Simulation summary

NpAsS (P4/nmm, tetragonal), neutral arsenic self-interstitial (As(i)), 24-atom simulation cell
functional: DFT-r2SCAN
N(E) within ~0.4 eV of EF: 0.657 states/eV per atom
spin polarization near the Fermi level: 69.77 %
net spin magnetic moment per cell: 28.08 Bohr magnetons
maximum local spin moment: 3.704 Bohr magnetons

Zr2C (P-3m1), neutral Zr interstitial, 27-atom cell
functional: DFT-HSE06
N(E) within ~0.4 eV of EF: 0.622 states/eV per atom

Au2Cu (P-62m), neutral N interstitial, 27-atom cell
functional: r²SCAN+SOC
N(E) within ~0.4 eV of EF: 0.305 states/eV per atom

CaRu2BGe2 (P4/mmm)
functional: revTPSS
N(E) within ~0.4 eV of EF: 0.364 states/eV per atom

Nb2PtGa3 (P63/mmc, hexagonal)
functional: DFT-HSE06
N(E) within ~0.4 eV of EF: 0.291 states/eV per atom

GeBiTe3 (P21/m, monoclinic)
functional: r²SCAN-L
N(E) within ~0.4 eV of EF: 0.524 states/eV per atom

awaruite (Ni3Fe), substitutional germanium on the nickel site (GeNi), substitution level 1/24
functional: DFT-PBEsol
N(E) within ~0.4 eV of EF: 0.944 states/eV per atom
spin polarization near the Fermi level: -61.38 %
maximum local spin moment: 2.898 Bohr magnetons

Y6As2PTe3 (P-1, triclinic)
functional: r²SCAN+SOC
N(E) within ~0.4 eV of EF: 0.342 states/eV per atom

Sc3Co7Ga2 (C2/m, monoclinic), substitutional nickel on the cobalt site (NiCo) (6-fold site), substitution level 1/21
functional: DFT-PBEsol
N(E) within ~0.4 eV of EF: 1.124 states/eV per atom
spin polarization near the Fermi level: -34.90 %
net spin magnetic moment per cell: 13.22 Bohr magnetons
maximum local spin moment: 1.118 Bohr magnetons

TlInCuCl2Br2 (Cmcm, orthorhombic)
functional: LDA+U
N(E) within ~0.4 eV of EF: 0.445 states/eV per atom

AgCuIn4 (Fmmm, orthorhombic)
functional: vdW-DF
N(E) within ~0.4 eV of EF: 0.361 states/eV per atom

MgSn2 (P-62m, hexagonal), substitutional gold on the magnesium site (AuMg), substitution level 1/12
functional: HSE03
N(E) within ~0.4 eV of EF: 0.451 states/eV per atom

Hf2Pt9Ga (P4/mmm, tetragonal), neutral antisite gallium on the platinum sublattice (GaPt) (site 3 of 4), 24-atom simulation cell
functional: DFT-PBEsol
N(E) within ~0.4 eV of EF: 0.315 states/eV per atom

CoPt3Ni2Al6 (C2/m)
functional: DFT-r2SCAN
remark: not the ground state
N(E) within ~0.4 eV of EF: 0.338 states/eV per atom
spin polarization near the Fermi level: -7.10 %
maximum local spin moment: 1.461 Bohr magnetons

LaGa2Si2 (P-3m1, trigonal)
functional: BEEF-vdW
N(E) within ~0.4 eV of EF: 0.372 states/eV per atom

TiPd4Ni3Ge4 (P-42m, tetragonal)
functional: HISS
N(E) within ~0.4 eV of EF: 0.320 states/eV per atom
spin polarization near the Fermi level: -7.87 %
maximum local spin moment: 1.170 Bohr magnetons

RhIn5 (I4/mcm, tetragonal)
functional: DFT-PBEsol
N(E) within ~0.4 eV of EF: 0.407 states/eV per atom

Mg2Ni3In (P63/mmc, hexagonal)
functional: DFT-HSE06
N(E) within ~0.4 eV of EF: 0.431 states/eV per atom

Ba2MgPd4Sb3 (P-4m2, tetragonal), neutral carbon at an interstitial site (C(i)), 30-atom simulation cell
functional: DFT-r2SCAN
N(E) within ~0.4 eV of EF: 0.370 states/eV per atom

Mg2Au4CuSn (R-3m, rhombohedral), neutral antisite magnesium on the tin sublattice (MgSn), 32-atom simulation cell
functional: AM05
N(E) within ~0.4 eV of EF: 0.278 states/eV per atom

Hf4N5 (I4/m, tetragonal)
functional: r²SCAN+SOC
N(E) within ~0.4 eV of EF: 0.179 states/eV per atom

Ti2AlN (R3m, rhombohedral), neutral titanium vacancy defect (VTi) (site 1 of 2), 28-atom simulation cell
functional: DFT-HSE06
N(E) within ~0.4 eV of EF: 0.328 states/eV per atom

Heusler MnCo2Si (Fm-3m, cubic), substitutional germanium on the manganese site (GeMn), substitution level 1/8
functional: DFT-PBEsol
N(E) within ~0.4 eV of EF: 0.385 states/eV per atom
spin polarization near the Fermi level: 50.00 %
net spin magnetic moment per cell: 37 Bohr magnetons
maximum local spin moment: 2.970 Bohr magnetons

Ta2AlC MAX phase (P63/mmc), Mn substituting for Ta, 1 in 16
functional: DFT-PBEsol
N(E) within ~0.4 eV of EF: 0.362 states/eV per atom
spin polarization near the Fermi level: 5.98 %
net spin magnetic moment per cell: 2.181 Bohr magnetons
maximum local spin moment: 2.029 Bohr magnetons